| compound | space group | system | functional | remark | result |
|---|---|---|---|---|---|
| triclinic RuAgCsBr5Cl | P1 | - | PBEsol+DMFT | - | largest lasting moment of a d shell in the paramagnet 1.722 μB; largest instantaneous moment of a d shell 2.121 μB |
| orthorhombic Mn5FeGeGa | Amm2 | - | SevenNet-0 (machine-learned potential) | doubtful | energy of mixing from Mn6GeGa and Fe6GeGa in the Amm2 structure 7.080 meV/atom |
| cubic copper nitride | Pm-3m | platinum-on-copper substitution, substituted fraction x = 1/24 | r2SCAN meta-GGA | - | lattice constant a 3.801 Å; mean distance from the doped site to its 2 nearest neighbours 2.011 Å; change in volume per atom 0.978 % |
| rhombohedral ordered GaSe0.5S0.5 | R3m | ultrathin sheet, 2 layers thick | PBE0@PBE | - | calculated smallest direct gap 3.357 eV |